DFT results

Q: What does DFT (r2SCAN) give for the (101) surface of Ba4SnSb (I4mm)?
A: The surface energy is 0.40 J/m2.

Q: What does DFT (r2SCAN) give for La₂RhCu (P2₁/m)?
A: The magnetic moment is 0.00 μB/atom.

Task: estimate the DFT (r2SCAN) result for the (401) surface of TlAs (C2/m).
Answer: work function 3.65 eV

Q: What does DFT (r2SCAN) give for SrNb8O14 (Pbam)?
A: The magnetic moment is 0.00 μB/atom.